Computed values

crystal & space group & case & method & remark & result \\
\hline
Ag2Ga2Te3Se & C2 & conduction electrons & HSE06+SOC & - & absolute Seebeck coefficient S(T = 900 K) at doping level N = 1e+18 cm⁻³ -362 uV/K; absolute Seebeck coefficient S(T = 900 K) at doping level N = 1e+19 cm⁻³ -182 uV/K; absolute Seebeck coefficient S(T = 900 K) at doping level N = 1e+20 cm⁻³ -89 uV/K \\
bismuth(III) iodide & P-31m & - & r2SCAN+SOC & The undoped crystal's own electrons and holes change the coefficient by 10 μV/K or more up to 10¹⁸ per cm³ at 900 K, and the second set's often at heavier doping and lower temperature too. Those values hang on the gap, and on giving electrons and holes the same relaxation time. r2SCAN usually makes a gap too narrow. HSE06 gives these bands a gap of 1.53 eV & S_undoped(900 K) with DOS scattering -694 uV/K \\
TlCuPO4 & C2/c & at 600 K & r²SCAN & - & cubic anharmonic force as a percentage of the harmonic force at classical thermal displacements 21; percentage contribution of four-phonon processes to the scattering of heat-carrying phonons 33; Wigner coherence term as a percentage of total κ_L 51 \\
β-PbO2 & P42/mnm & - & r2SCAN+SOC & The undoped crystal's own electrons and holes change the coefficient by 10 μV/K or more up to 10²⁰ per cm³ at 300 K, up to 10²¹ at 600 K and up to 10²¹ at 900 K, and the second set's often at heavier doping and lower temperature too. Those values, of which some even have their sign reversed, hang on the overlap, and on giving electrons and holes the same relaxation time. r2SCAN can close a real gap. HSE06 gives these bands a gap of 0.07 eV & relaxation-time-normalized electrical conductivity of the undoped crystal at 300 K 9.3 ×10¹⁸ per Ω m s; relaxation-time-normalized electrical conductivity of the undoped crystal at 600 K 15 ×10¹⁸ per Ω m s; relaxation-time-normalized electrical conductivity of the undoped crystal at 900 K 21 ×10¹⁸ per Ω m s \\